Calculations on CoCrO6Sr2 (P4/mmm) with PBE yield a magnetic moment of 0.4 μB/atom.
With PET-OMat-S (machine-learned potential), we obtain for Au3In4Sn2 (P-3m1) a volume of 25 Å³/atom.